Computed values

| Crystal | Case | Theory | Remark | Result |
|---|---|---|---|---|
| O on an interstitial site at the C54-TiSi2(010)/Si(001) interface | at a coverage of 0.67 × 10¹⁴ atoms cm⁻² | DFT (r2SCAN) | an idealized interface; this method failed its lab check | n-SBH shift relative to the undoped interface 0.00 eV |
| YIr on AlGaN2(0001) | - | DFT (r2SCAN) | - | interface energy 0.99 J/m^2 |
| bilayer with MoTeSe on top of MoSSe | - | r²SCAN+rVV10 with HSE06 band edges | this method failed a lab check: barrier for holes | valence band offset E_v(MoSSe) − E_v(MoTeSe) 0.164 eV |
| TiSi2–BP(110) interface | - | r²SCAN with HSE06 band edges | this method failed a lab check: a barrier's change between two contacts on one III–V crystal; this method failed a lab check: a barrier's change between two nitrides or other such compounds on Si or Ge | electron injection barrier 1.16 eV; hole injection barrier 0.78 eV |
| VRh–N-terminated diamond(110) interface | - | DFT (r2SCAN) | - | interface energy 4.31 J/m^2 |
| cubic Ag2O(110) with a tetragonal AgLaOS(102) overlayer | - | r²SCAN+rVV10 with HSE06 band edges | - | valence band offset E_v(AgLaOS) − E_v(Ag2O) 0.01 eV; conduction band offset E_c(AgLaOS) − E_c(Ag2O) 1.37 eV |
| rhombohedral NaInS2(10-14) with a cubic Rh(110) overlayer | - | r²SCAN+rVV10 | this method failed a lab check: work of separation | work of interfacial separation 2.18 J/m^2 |
| β-Al1.5In0.25Ga0.25O3/β-(AlxGa1−x)2O3 (x = 0.625) heterostructure on β-Al1.5In0.25Ga0.25O3(001) | - | a dielectric-dependent hybrid+SOC | this method failed a lab check: barrier for holes | valence band offset E_v(β-Al1.5In0.25Ga0.25O3) − E_v(β-Al1.25Ga0.75O3) -0.051 eV |